HfO2(-111) (monoclinic, clean surface), surface Hf atom (bonded to 6 O, and to S of the adsorbate; 1.1 Å below the adsorbate-free surface's top heavy atom) beside intact adsorbed BuSH, adsorbed at an areal density of 0.76/nm²
functional: HSE06 ΔSCF on r2SCAN+rVV10 geometries
remark: its lab check passed, but had no case like this; its calibration, in a metal, may not carry over; less sure for a transition metal in a compound
core-level Hf 4f7/2 binding energy (from the vacuum level of the adsorbate-free surface, calibrated to one measured line): 21.71 eV